Calculations on a Ga atom (bonded to 4 O at 1.79 to 1.92 Å) in amorphous In-Ga-Zn oxide (In:Ga:Zn = 1:2:1) (defect-free, quenched sample 5) with r2SCAN (remark: such values missed their lab check; a learned potential made the glass) yield a ⁷¹Ga NMR quadrupolar coupling parameter C_Q of -20.2 MHz and an asymmetry parameter η of the electric field gradient tensor of 0.80.

With r2SCAN, we obtain for a Ga atom (bonded to 4 O at 1.78 to 1.93 Å) in amorphous oxide of In and Ga in the atomic ratio 1:2 (no defects, quench #4) (remark: such values missed their lab check; a learned potential made the glass) a ⁷¹Ga NMR quadrupolar coupling parameter C_Q of 20.5 MHz and an asymmetry parameter η of the electric field gradient tensor of 0.75.

Calculations on a Ga atom (bonded to 5 O; 3.55 Å from the defect) at an O vacancy (charge 0; the missing O was bonded to 4 Zn; nearest metals Zn at 1.5 Å, Zn at 1.6 Å, Zn at 1.9 Å, Zn at 2.2 Å and Zn at 3.1 Å) in amorphous oxide of Ga and Zn in the atomic ratio 1:2 with LAK on r2SCAN geometries (remark: such values missed their lab check; a learned potential made the glass) yield a ⁷¹Ga NMR quadrupolar coupling parameter C_Q of 22.3 MHz.

Calculations on a Ga atom (bonded to 4 O; 2.46 Å from the defect) at interstitial H (charge -1; as H on metal; nearest metals In at 1.8 Å, Ga at 2.5 Å, Zn at 2.7 Å, In at 3.0 Å and Ga at 3.1 Å) in a-In–Ga–Zn–O with cation ratio In:Ga:Zn = 3:2:1 with r2SCAN (remark: such values missed their lab check; a learned potential made the glass; usually not the lowest form at this charge) yield a ⁷¹Ga NMR quadrupolar coupling parameter C_Q of 10.4 MHz and an asymmetry parameter η of the electric field gradient tensor of 0.68.